* decomposition of surface-bound CH$_{3}$OH to surface-bound CH$_{3}$ and OH on silicon-terminated Mo$_{3}$Si(110): optB88-vdW//rev-vdW-DF2 (remark: the same calculation in rev-vdW-DF2 missed its lab check) activation barrier relative to the adsorbed reactant 1.37 eV, apparent activation barrier, referenced to the gas-phase reactant 0.60 eV
* gaseous TaCl4Br, name: bromotetrachlorotantalum: binary-encounter-Bethe (BEB) theory on Hartree-Fock orbitals with an ωB97M-V threshold (remark: not checked against measurements; Hartree-Fock's electronic state may differ from DFT's) total ionization cross section at an incident electron energy of 12 eV 0.164 Å², total ionization cross section at an incident electron energy of 15 eV 1.80 Å², total ionization cross section at an incident electron energy of 20 eV 6.65 Å², total ionization cross section at an incident electron energy of 30 eV 12.9 Å², total ionization cross section at an incident electron energy of 50 eV 17.9 Å², total ionization cross section at an incident electron energy of 70 eV 18.9 Å²